Computed values

Al$_3$InNb$_{12}$ in #47 was studied in r2SCAN meta-GGA, where its PDOS(E$_F$) of niobium 4d orbitals per eV per atom of Nb equals 1.44, its PDOS(E$_F$) of indium 5s orbitals per eV per atom of In equals 0.037, its PDOS(E$_F$) of indium 5p orbitals per eV per atom of In equals 0.48 and its PDOS(E$_F$) of aluminum 3p orbitals per eV per atom of Al equals 0.42.